First-principles data

KHg<sub>2</sub>MnBr<sub>8</sub> [P-1] was studied in r²SCAN+U+rVV10, where its effective density of valence states at 300 K equals 8.8e+19 per cm³, its distance to the next valence band of its spin equals 0.22 eV and its distance to the valence top of the other spin equals 0.28 eV. Pa<sub>2</sub>H<sub>2</sub>Te<sub>3</sub> [Immm] was studied in r2SCAN meta-GGA, where its calculated band gap with spin-orbit coupling equals 0.00 eV. Within r²SCAN+U, V(CO3)2 [C2/c] is found to have an other spins edge below the valence band top of 0.76 eV and an other spins edge above the conduction band bottom of 0.71 eV. Within r2SCAN meta-GGA, La<sub>2</sub>Pd<sub>5</sub>Ga<sub>3</sub> [Ibam] is found to have a resistivity times mean free path along worst axis of 26.3 ×10⁻¹⁶ Ω m². Within r2SCAN meta-GGA, Ti<sub>6</sub>FeIn<sub>2</sub> [Amm2] is found to have a largest spin moment within a sphere of 0.91 μB. Within r²SCAN+U+rVV10, CoPa<sub>6</sub>Cl<sub>15</sub> [Im-3m] is found to have a mean Bader basin volume (Co) of 22.5 Å³, a mean Bader basin volume (Pa) of 21.5 Å³ and a mean Bader basin volume (Cl) of 32.8 Å³. Within r²SCAN+rVV10, C<sub>3</sub>H<sub>2</sub>Cl<sub>3</sub>N<sub>3</sub> [P2<sub>1</sub>/c] is found to have an electrons per atom (filled shells, C 2p) of 2.0, a band centre from the valence band top (filled shells, C 2p) of -5.16 eV, an electrons per atom (filled shells, H 1s) of 0.5, a band centre from the valence band top (filled shells, H 1s) of -7.44 eV, an electrons per atom (filled shells, N 2p) of 3.7 and a band centre from the valence band top (filled shells, N 2p) of -3.55 eV. Within r²SCAN+U, BaCoP2O7 [P-1] is found to have a bulk modulus of 61 GPa. Within r2SCAN meta-GGA, Ho6Ni2Sn [Immm] is found to have a resistivity times mean free path along worst axis of 39.6 ×10⁻¹⁶ Ω m². Within r2SCAN meta-GGA, Pd₁₂AlBi₃ [P4/mmm] is found to have a permittivity at 633 nm (ε1) of -4.3 and a permittivity at 633 nm (ε2) of 37. GeSe [R-3m] was studied in r²SCAN+rVV10, where its electron density of states mass equals 1.2 m_e, its effective density of conduction states at 300 K equals 3.5e+19 per cm³, its distance to the next conduction band equals 0.37 eV, its hole mass equals 0.52 m_e, its hole density of states mass equals 1.0 m_e and its effective density of valence states at 300 K equals 2.5e+19 per cm³. Within r²SCAN+U+rVV10, NaCaMnBr<sub>6</sub> [P312] is found to have a resistivity times mean free path along worst axis of 79.4 ×10⁻¹⁶ Ω m² and a spin polarisation of current of 100 %. MgNiRh2 [I-4m2] was studied in r2SCAN meta-GGA, where its mean Bader basin volume (Mg) equals 4.8 Å³, its mean Bader basin volume (Ni) equals 13.1 Å³ and its mean Bader basin volume (Rh) equals 17.8 Å³. La3As2Se [Immm] was studied in r²SCAN+rVV10, where its plasma frequency equals 3.63 eV, its rms Fermi velocity equals 6.91 ×10⁵ m/s, its resistivity times mean free path equals 26.2 ×10⁻¹⁶ Ω m², its lowest plasma frequency equals 3.37 eV, its highest plasma frequency equals 3.76 eV and its resistivity times mean free path along best axis equals 24.8 ×10⁻¹⁶ Ω m². Within r2SCAN meta-GGA, YHfIn6 [P4/mmm] is found to have a unscreened plasma energy of free electrons of 5.26 eV, a lowest plasmon of 12.38 eV, a plasmonic quality −ε1/ε2 at 633 nm of 0.33, a sunlight absorbed by an opaque piece of 31 %, a daylight through a 10 nm film of 16 % and a width of hyperbolic range of 0.00 eV. Within r2SCAN meta-GGA, MgCu<sub>5</sub>Zn<sub>7</sub> [Imm2] is found to have a width of hyperbolic range of 0.00 eV and a mean interband ε2 from 800 to 2500 nm of 67. NH4V(NH3)O(PO4) [P21] was studied in r²SCAN+U+rVV10, where its elastic constant (C44) equals 20.4 GPa, its elastic constant (C55) equals 26.9 GPa, its elastic constant (C66) equals 32.0 GPa, its elastic constant (C15) equals 2.5 GPa, its elastic constant (C25) equals 5.4 GPa and its elastic constant (C35) equals 7.2 GPa. C<sub>8</sub>H<sub>8</sub>Cl<sub>2</sub>CuNO<sub>2</sub> [P-1] was studied in r²SCAN+rVV10, where its formation energy equals -0.36 eV per atom. MnFe2I8 [C2/m] was studied in r²SCAN+U+rVV10, where its sizes of spin moments (with spin-orbit coupling, Mn) equals 4.58 μB and its sizes of spin moments (with spin-orbit coupling, Fe) equals 3.77 μB. Within r2SCAN meta-GGA, DyIr₂Si₂ [P4/nmm] is found to have a width of hyperbolic range of 0.00 eV and a mean interband ε2 from 800 to 2500 nm of 31. Within r2SCAN meta-GGA, SrCu2In [R-3m] is found to have a unscreened plasma energy of free electrons of 5.71 eV, a least unscreened plasma energy over polarisations of 2.73 eV, a lowest plasmon of 10.75 eV, a plasmonic quality −ε1/ε2 at 633 nm of 1.2, a sunlight absorbed by an opaque piece of 35 % and a daylight through a 10 nm film of 51 %. Within r²SCAN+U, NaLiCe2Br8 [P2/m] is found to have a magnetic moment of 0.00 μB per atom. Within r2SCAN meta-GGA, Mn<sub>2</sub>Ru<sub>3</sub>Al [Cmmm] is found to have an electrons per atom (filled shells, Mn 3d) of 5.5, a band centre from the Fermi level (filled shells, Mn 3d) of -2.79 eV, an electrons per atom (filled shells, Ru 4d) of 7.5, a band centre from the Fermi level (filled shells, Ru 4d) of -2.52 eV, an electrons per atom (filled shells, Al 3p) of 2.2 and a band centre from the Fermi level (filled shells, Al 3p) of -3.54 eV. Within r2SCAN meta-GGA, NbNi<sub>5</sub> [F-43m] is found to have a states at the Fermi level per eV per atom of its element (Nb 4d) of 0.35 and a states at the Fermi level per eV per atom of its element (Ni 3d) of 0.59. Within r2SCAN meta-GGA, Hf2AuAl2 [P4/mbm] is found to have an electrons per atom (filled shells, Hf 5d) of 3.1, a band centre from the Fermi level (filled shells, Hf 5d) of -2.18 eV, an electrons per atom (filled shells, Au 5d) of 9.5, a band centre from the Fermi level (filled shells, Au 5d) of -5.77 eV, an electrons per atom (filled shells, Al 3p) of 2.4 and a band centre from the Fermi level (filled shells, Al 3p) of -3.42 eV. RbLiO [Pnma] was studied in r2SCAN meta-GGA, where its distance to the next valence band equals 0.00 eV. Within r2SCAN meta-GGA, Rh2PdB2 [Cc] is found to have a permittivity at 633 nm (ε1) of -1.2 and a permittivity at 633 nm (ε2) of 15. Within r2SCAN meta-GGA, Pd<sub>8</sub>PtAl<sub>2</sub> [C2/m] is found to have a mean interband ε2 from 800 to 2500 nm of 53. Ag<sub>3</sub>NbS<sub>4</sub> [Pmn2<sub>1</sub>] was studied in r2SCAN meta-GGA, where its bulk over shear modulus equals 5.60, its longitudinal sound speed equals 3.69 km/s, its transverse sound speed equals 1.40 km/s, its mean sound speed equals 1.59 km/s, its Debye temperature equals 165 K and its minimum lattice thermal conductivity equals 0.44 W/(m K). Within r2SCAN meta-GGA, disilver chromate [Fd-3m] is found to have a bulk over shear modulus of 6.34, a longitudinal sound speed of 4.35 km/s, a transverse sound speed of 1.57 km/s, a mean sound speed of 1.79 km/s, a Debye temperature of 226 K and a minimum lattice thermal conductivity of 0.76 W/(m K). Within r²SCAN+rVV10, K<sub>2</sub>PtP<sub>2</sub> [Cmcm] is found to have a calculated least direct gap of 0.70 eV and a calculated band gap with spin-orbit coupling of 0.64 eV. Within r²SCAN+rVV10, CaLa2GaN [P4/mmm] is found to have a bulk modulus of 68 GPa.